At the BEEF-vdW level, Hg1 S3 Se1 Zn3 (No. 160) (remark: without LO-TO splitting) shows a highest-frequency Γ mode without LO–TO splitting of 316 cm-1. At the DFT (PBEsol) level, Ti2ZrNi4Sb4 (I-42m) (+4.5% shear strain between [100] and [001]) (remark: without LO-TO splitting) shows a highest-frequency Γ mode without LO–TO splitting of 282 cm-1. According to PET-MAD-S 1.6 (machine-learned potential), Ag2 Ge1 Mg1 O4 (No. 82) (remark: without LO-TO splitting) has a highest-frequency Γ mode without LO–TO splitting of 756 cm-1. At the r2SCAN meta-GGA level, In5 N4 P1 (No. 160) (uniaxial [0001] strain of -2.25%, laterally clamped) (remark: without LO-TO splitting) shows a highest-frequency Γ mode without LO–TO splitting of 586 cm-1. According to r2SCAN meta-GGA, P1 Pb1 Sr1 (No. 129) (remark: without LO-TO splitting) has a highest-frequency Γ mode without LO–TO splitting of 325 cm-1. According to SevenNet-l3i5 (machine-learned potential), Au3 Cr1 (No. 221) (remark: without LO-TO splitting) has a highest-frequency Γ mode without LO–TO splitting of 114 cm-1. According to PBEsol+D3(BJ)+SOC, Ac2 H4 S2 Sr1 (No. 139) (remark: without LO-TO splitting) has a highest-frequency Γ mode without LO–TO splitting of 1070 cm-1. According to HSE12, Al1 Fe2 Zr2 (No. 71) (-3% [100] uniaxial strain) (remark: without LO-TO splitting) has a highest-frequency Γ mode without LO–TO splitting of 343 cm-1.